DFT results

Formula; Symmetry; Theory; Result; experiment
orthorhombic FeZn2OCl5; Amm2; r2SCAN+U+rVV10; formation energy -1.32 eV per atom; -
orthorhombic Si3As2P; Amm2; r2SCAN; calculated least direct gap 1.57 eV; -
orthorhombic Rh2As; Pnma; PBE; magnetic moment 0.00 μB per atom; -
trigonal ZrOS (zirconium oxysulfide); P3m1; r2SCAN+D4; "density 4.49 g/cm³; energy above competing phases 224 meV/atom"; ZrOS (phase not stated): density 4.87 g/cm³